Computed values

C2Cr3(1 1 0) [Cmcm] (thickness t = 8.0 Å) was studied in r2SCAN, where its work function Φ equals 4.31 eV.
As2In2Mg(0001) [P6_3/mmc] (thickness t = 8.6 Å) was studied in LDA, where its work function Φ equals 4.03 eV.
Within r2SCAN+D3(BJ)-ATM, N5Nb3Ti2(0 0 1) [C2/m] (thickness t = 4.8 Å) is found to have a work function Φ of 3.43 eV.
The (110) surface of LaAu2 [Imma] (3.9 Å film) was studied in HSE06, where its work function Φ equals 3.24 eV.